Computed values

## GaN(10-10), with one F on each top Ga and one H on each top N, surface Ga atom (bonded to 3 N, and to Cl of the adsorbate; 1.6 Å below the adsorbate-free surface's top heavy atom) beside reacted SiMe3Cl (split into C3H9FSi (with F from the slab, with no bond to the surface) and Cl (on Ga)), coverage 1.01 per nm²
r²SCAN on r²SCAN+rVV10 geometries results
remark: other products may be lower
ground-state partial charge on Ga from Bader analysis: 1.62 e
final-state Bader charge of Ga, including the core-hole charge: 1.94 e